Task: estimate the r2SCAN meta-GGA result for rhombohedral LaBr2I (R-3m, no. 166) (remark: doubtful).
Answer: me* 8.50 m_0

Task: estimate the TM result for rhombohedral RbBrF6 (rubidium hexafluorobromate(V)) (R-3m, no. 166) (-1.5% biaxial strain in the (10-10) plane).
Answer: theoretical band gap 3.71 eV

Q: What does DFT-LDA give for monoclinic NiWSe4 (P2/c, no. 13)?
A: The V/N is 18.3 Å^3/atom.

Q: What does r2SCAN meta-GGA give for tetragonal K2MnCl4Br2 (I4/mmm, no. 139) (+2.4% biaxial strain in the (001) plane, other dimensions held)?
A: The largest local spin magnetic moment μ_spin is 3.078 μ_B, the strain energy per atom is 3.195 meV per atom and the average in-plane stress (tensile positive) is 0.734 GPa.

Task: estimate the SG4 result for Rb2Te (P4/nmm).
Answer: V/N 46.3 Å^3/atom

Q: What does SOGGA give for tetragonal CuGaSn (P4/nmm, no. 129)?
A: The electronic DOS in a window of about ±0.2 eV centered on the Fermi energy is 0.371 states/eV per atom, the Drude ħω_p (rms average over x, y and z) is 7.801 eV, the ab-plane unscreened plasma frequency is 8.153 eV, the Drude plasma energy ħω_p along the c axis is 7.044 eV, the product of resistivity and electron mean free path, averaged over directions is 9.394 10⁻¹⁶ Ω m² and the in-plane ρ0 × λ (⊥ c) is 8.617 10⁻¹⁶ Ω m².

Task: estimate the r²SCAN+D3(BJ)-ATM result for rhombohedral Na5LiO6 (R32, no. 155).
Answer: V/N 11.8 Å^3/atom

Q: What does r2SCAN meta-GGA give for K2H6SiO6 (R-3)?
A: The heat of formation is -1.64 eV atom⁻¹.

Q: What does PET-MAD-S 1.6 (machine-learned potential) give for orthorhombic K2CaH3F (Immm, no. 71)?
A: The heat of formation is -1.19 eV atom⁻¹.

Q: What does r²SCAN+D3(BJ)-ATM give for La3NOSe2 (C2/m) (remark: doubtful: it includes the strain energy of another functional's geometry)?
A: The heat of formation is -2.61 eV atom⁻¹.

Task: estimate the DFT (PBEsol) result for tetragonal In2PdNi (P4/mmm, no. 123) (remark: without LO-TO splitting).
Answer: highest optical phonon frequency at Γ 194 cm^-1

Q: What does PET-OMat-S (machine-learned potential) give for Ga4AlN2As3 (R3m) (+0.5% biaxial strain in the (0001) plane)?
A: The strain energy per atom is 0.436 meV per atom and the average in-plane stress (tensile positive) is 0.743 GPa.

Q: What does DFT (PBEsol) give for CaAgI5Br (P1) (on the lattice of SrAgI5Br) (remark: doubtful: the average over energy may be far from the value at the Fermi level itself, and can even change the other way)?
A: The electronic DOS in a window of about ±0.2 eV centered on the Fermi energy is 0.594 states/eV per atom.

Task: estimate the r2SCAN meta-GGA result for TiNiCuAl (F-43m) (at 8 GPa).
Answer: electronic DOS in a window of about ±0.2 eV centered on the Fermi energy 0.458 states/eV per atom and mean Fermi velocity ⟨vF⟩ 3.352 10⁵ m/s

Q: What does MN12-SX give for monoclinic Be2Zn4S2TeSe3 (C2, no. 5)?
A: The theoretical smallest direct gap is 2.725 eV.

Task: estimate the DFT-LDA result for tetragonal Ti4WCu3 (P4/mmm, no. 123).
Answer: theoretical band gap 0.00 eV